When thermal ALD of ScSi on Sc/Si-terminated ScSi(010) (axes c < a < b) from Sc(Me-amd)3, then SiCl4, then H2 (doses: 10 Pa for 2 s then 100 Pa for 10 s then 100 Pa for 10 s, with 5 s purges, Me-amd: N,N'-dimethylacetamidinate) is calculated with a mean-field microkinetic model on r2SCAN+rVV10//rev-vdW-DF2 (worse than guessing on published processes) (remark: this model missed its lab check; the model has no silicide that is richer in Si; the model has no sink for the precursor's carbon, so any that stays limits growth; some by-products' volatility is assumed; saturation is unsure, as dense layers rebuild the surface; no growth of ScSi, with solid C favoured; that may be false, as this functional puts deposition too far uphill), the net growth per cycle (GPC) of Sc at 200 °C is 0.00 atoms/nm² and the net growth per cycle (GPC) of Sc at 300 °C is 0.00 atoms/nm².